DFT results

* InSc7 [Fm-3m, cubic], neutral In on the Sc site (next to 2 In and 10 Sc), 32 atoms per supercell: HSE06 electronic density of states near the Fermi level (within about 0.4 eV) 0.926 states/eV per atom
* BaPd2Al5 [Immm], neutral Ba vacancy, 32-atom cell, from the pure elements: MACE-MPA-0 (machine-learned potential) defect formation enthalpy ΔHf 2.97 eV
* AgKLiO4V [I-4, tetragonal]: r2SCAN cell volume per atom 13.7 Å³/atom
* In4GaAlSb6 [P3m1], Sn substituting for In (site 2 of 4), 6.25% Sn: HSE06 calculated highest occupied to lowest unoccupied eigenvalue gap 0.000 eV
* Bi2Ge3O9 [P63/m], Se substituting for O (next to 1 Ge), 1 in 18: r2SCAN lattice parameter a 7.119 Å, c-axis length 10.20 Å, average nearest-neighbor distance at the doped site 2.281 Å, lattice volume change on a per-atom basis 5.571 %
* CuPd6Zn2 [Fmmm, orthorhombic], neutral H interstitial, 27-atom host supercell, chemical potentials taken from the elemental phases: PET-OMat-S (machine-learned potential) defect formation enthalpy ΔHf -0.08 eV
* 4H-silver: LAK electronic density of states near the Fermi level (within about 0.4 eV) 0.272 states/eV per atom
* LaTaO4 (lanthanum tantalate) [C2/c, monoclinic]: DD-RSH-CAM calculated bandgap 6.71 eV
* ScIr2In [P4/mmm], Pd substituting for Ir, 1 in 16: PBEsol electronic density of states near the Fermi level (within about 0.4 eV) 0.255 states/eV per atom
* BCuS2 [P21, monoclinic]: PBEsol cell volume per atom 15.2 Å³/atom
* Au7InSb2Sn2 [Fmmm, orthorhombic], Zn substituting for Au (6-fold site), 1 of 14 replaced: SevenNet-0 (machine-learned potential) substitution energy 0.17 eV
* FeRh4 [I4/mmm, tetragonal], neutral N interstitial, 25 atoms per supercell: LDA (remark: not the ground state) electronic density of states near the Fermi level (within about 0.4 eV) 1.348 states/eV per atom, spin polarisation near the Fermi level 2.88 %, total spin moment ms of the cell 11.24 μ_B, largest single-site spin moment (m_max) 2.353 μ_B